BaMg₈Al₄ (I4/mmm) by optB88-vdW => density of electronic states g(E) within roughly 0.4 eV on either side of the Fermi level 0.361 states/eV per atom
MgCu₅Ga₂ (P4/mmm), neutral Cu vacancy (14-fold site), simulation box of 32 atoms by HSE => density of electronic states g(E) within roughly 0.4 eV on either side of the Fermi level 0.230 states/eV per atom
TiHfTaSe₆ (P3m1) by rVV10 => density of electronic states g(E) within roughly 0.4 eV on either side of the Fermi level 0.382 states/eV per atom
MnAu₇ (I4/mmm) by optPBE-vdW => density of electronic states g(E) within roughly 0.4 eV on either side of the Fermi level 0.442 states/eV per atom, largest single-site spin moment (m_max) 4.034 μ_B
Zr5Si3 (Fmmm) by r²SCAN => density of electronic states g(E) within roughly 0.4 eV on either side of the Fermi level 0.888 states/eV per atom
CoGaSn (F-43m), Al substituting for Ga, 1 in 8 by GGA-PBEsol => density of electronic states g(E) within roughly 0.4 eV on either side of the Fermi level 0.697 states/eV per atom
Sc4Au3In (R-3m), neutral Sc-on-Au antisite (8-fold site), 32-atom cell by r2SCAN+SOC => density of electronic states g(E) within roughly 0.4 eV on either side of the Fermi level 0.833 states/eV per atom
Sc2AuAl3 (R-3m) by HSE => density of electronic states g(E) within roughly 0.4 eV on either side of the Fermi level 0.546 states/eV per atom
Ca6Al2O (C2/m) by LDA => density of electronic states g(E) within roughly 0.4 eV on either side of the Fermi level 0.738 states/eV per atom
Ti₆Rh₇Al₁₆ (Fm-3m), neutral Ti vacancy, simulation box of 29 atoms by GGA-PBEsol => density of electronic states g(E) within roughly 0.4 eV on either side of the Fermi level 0.623 states/eV per atom
yttrium hexaboride (YB₆) (Pm-3m) by optB88-vdW => density of electronic states g(E) within roughly 0.4 eV on either side of the Fermi level 0.123 states/eV per atom
NiCu₃ (C2/m), neutral He in an interstitial position, simulation box of 32 atoms by HISS => density of electronic states g(E) within roughly 0.4 eV on either side of the Fermi level 0.225 states/eV per atom
YCu11Zn (P-1), neutral Cu vacancy (next to 8 Cu and 2 Zn), 26-atom cell by r2SCAN+SOC => density of electronic states g(E) within roughly 0.4 eV on either side of the Fermi level 0.364 states/eV per atom
Pd5AuIn2 (I4/mmm), neutral Au vacancy, 32-atom cell by LAK => density of electronic states g(E) within roughly 0.4 eV on either side of the Fermi level 0.430 states/eV per atom
Sc3C2 (R-3c), Lu substituting for Sc, 1 in 18 by optB88-vdW (remark: doubtful: the cells may differ in a second way, such as a distortion that only some of them made, so their differences needn't come from the stated change) => density of electronic states g(E) within roughly 0.4 eV on either side of the Fermi level 0.637 states/eV per atom
La₂Pt₃AgSn₄ (P-4m2) by optB88-vdW => density of electronic states g(E) within roughly 0.4 eV on either side of the Fermi level 0.452 states/eV per atom